Calculated properties

* Co3Al4 (space group R-3m), (0001) surface, 12.8 Å film: r2SCAN DOS within ~0.2 eV of E$_{F}$ 0.678 states/eV per atom
* monoclinic Ag$_{2}$Au$_{3}$Sn$_{2}$ (110) surface (space group C2/m, #12), slab thickness = 7.6 Å: PBEsol (remark: doubtful: the cells may differ in a second way, such as a distortion that only some of them made, so their differences needn't come from the stated change) DOS within ~0.2 eV of E$_{F}$ 0.315 states/eV per atom
* hexagonal AlMg$_{3}$Y$_{3}$Zn$_{2}$ (10-10) surface (space group P-62m, #189), slab thickness = 6.6 Å: HISS DOS within ~0.2 eV of E$_{F}$ 0.750 states/eV per atom
* tetragonal Cr$_{3}$Si$_{4}$ (110) surface (space group I4/mmm, #139), slab thickness = 10.7 Å: HSE06 DOS within ~0.2 eV of E$_{F}$ 0.256 states/eV per atom
* tetragonal PdPt$_{5}$ (110) surface (space group P4/mmm, #123), slab thickness = 5.9 Å: GAM DOS within ~0.2 eV of E$_{F}$ 1.996 states/eV per atom
* orthorhombic C$_{2}$Ge$_{2}$Si$_{3}$Sn (space group Fmm2, #42): LDA DOS within ~0.2 eV of E$_{F}$ 0.245 states/eV per atom
* tetragonal STa$_{2}$ (space group P4/nmm, #129), 2D form, 2 layers thick: LDA DOS within ~0.2 eV of E$_{F}$ 0.591 states/eV per atom
* cubic SnTa (001) surface (space group P2$_{1}$3, #198), slab thickness = 5.4 Å: r2SCAN DOS within ~0.2 eV of E$_{F}$ 0.633 states/eV per atom
* B20 AlPd (110) surface, slab thickness = 13.7 Å: LDA DOS within ~0.2 eV of E$_{F}$ 0.369 states/eV per atom
* tetragonal CuScY (space group P4/nmm, #129): HSE06 DOS within ~0.2 eV of E$_{F}$ 0.891 states/eV per atom
* RhSb, (001) film, about 10 Å thick, with Ge for the outermost Sb: LDA (remark: doubtful) DOS within ~0.2 eV of E$_{F}$ 0.511 states/eV per atom
* VPd2Ag (space group P4/mmm), (110) surface, 7.8 Å film: HSE06 (remark: doubtful) DOS within ~0.2 eV of E$_{F}$ 0.499 states/eV per atom
* La4YSn3 (space group I4/mcm), (101) surface, 8.3 Å film: HSE06 DOS within ~0.2 eV of E$_{F}$ 0.763 states/eV per atom
* tetragonal HfSi$_{2}$Ti$_{2}$ (100) surface (space group P4/mbm, #127), slab thickness = 3.4 Å: r2SCAN+SOC DOS within ~0.2 eV of E$_{F}$ 1.323 states/eV per atom
* hexagonal CScSnZr (11-20) surface (space group P-6m2, #187), slab thickness = 6.7 Å: HSE06 DOS within ~0.2 eV of E$_{F}$ 0.413 states/eV per atom
* hexagonal Au$_{6}$Ba$_{2}$Sr (space group P6/mmm, #191): r2SCAN DOS within ~0.2 eV of E$_{F}$ 0.300 states/eV per atom
* Mn2AlO6 (space group P-31m), (10-10) surface, 12.2 Å film: r2SCAN DOS within ~0.2 eV of E$_{F}$ 0.355 states/eV per atom, DOS spin polarization near E$_{F}$ 99.97 %, max. atomic spin moment m$_{s}$ 2.500 μB
* tetragonal CoMoNi$_{2}$ (100) surface (space group I4/mmm, #139), slab thickness = 3.5 Å: LDA DOS within ~0.2 eV of E$_{F}$ 1.508 states/eV per atom
* tetragonal Ag$_{4}$Au$_{4}$Pd (001) surface (space group I4/mmm, #139), slab thickness = 4.0 Å: HSE06 (remark: doubtful: the k-mesh, or the interpolation on it, may be too coarse) DOS within ~0.2 eV of E$_{F}$ 0.282 states/eV per atom
* orthorhombic Ag$_{4}$AuIn (100) surface (space group Cmmm, #65), slab thickness = 4.1 Å: BEEF-vdW (remark: doubtful) DOS within ~0.2 eV of E$_{F}$ 0.428 states/eV per atom
* tetragonal Al$_{5}$Ni$_{3}$Pt$_{2}$ (101) surface (space group P4/mmm, #123), slab thickness = 11.6 Å: HISS DOS within ~0.2 eV of E$_{F}$ 0.288 states/eV per atom
* rhombohedral CN$_{3}$Ti$_{2}$V$_{2}$ (11-20) surface (space group R-3m, #166), slab thickness = 5.9 Å: HSE06 DOS within ~0.2 eV of E$_{F}$ 0.302 states/eV per atom
* orthorhombic Ru$_{5}$V$_{3}$ (100) surface (space group Pbam, #55), slab thickness = 7.8 Å: PBEsol DOS within ~0.2 eV of E$_{F}$ 0.921 states/eV per atom
* tetragonal BaIn$_{3}$Sr$_{2}$ (101) surface (space group P4/mmm, #123), slab thickness = 7.7 Å: v2-sregTM DOS within ~0.2 eV of E$_{F}$ 0.629 states/eV per atom
* Cr$_{2}$MnO$_{8}$Ta, (010)-cut slab, ~10 Å thick, indexed on the ordered crystal's axes: PBEsol (remark: not the ground state) DOS within ~0.2 eV of E$_{F}$ 0.413 states/eV per atom, DOS spin polarization near E$_{F}$ 75.95 %, max. atomic spin moment m$_{s}$ 2.708 μB
* Ti2In5, (100) film, about 10 Å thick, with Cd for the outermost In: PBEsol (remark: doubtful) DOS within ~0.2 eV of E$_{F}$ 0.961 states/eV per atom
* SrAg2Zn (space group R-3m): BEEF-vdW DOS within ~0.2 eV of E$_{F}$ 0.446 states/eV per atom, mean Fermi speed 7.550 10⁵ m/s
* tetragonal Al$_{3}$CuPd$_{4}$ (110) surface (space group P4/mmm, #123), slab thickness = 10.7 Å: r2SCAN (remark: doubtful) DOS within ~0.2 eV of E$_{F}$ 0.295 states/eV per atom
* rhombohedral AlRu$_{4}$Ta$_{2}$Ti (space group R-3m, #166): rMS-RPBEl DOS within ~0.2 eV of E$_{F}$ 0.414 states/eV per atom
* tetragonal CSi$_{2}$ (110) surface (space group I4$_{1}$/amd, #141), slab thickness = 8.0 Å: PBEsol DOS within ~0.2 eV of E$_{F}$ 0.165 states/eV per atom
* tetragonal MgNi$_{2}$Sc$_{3}$ (space group P4/mmm, #123): r2SCAN+rVV10 DOS within ~0.2 eV of E$_{F}$ 0.669 states/eV per atom
* hexagonal B$_{6}$MgSc$_{2}$ (10-10) surface (space group P6/mmm, #191), slab thickness = 18.6 Å: mBEEF DOS within ~0.2 eV of E$_{F}$ 0.199 states/eV per atom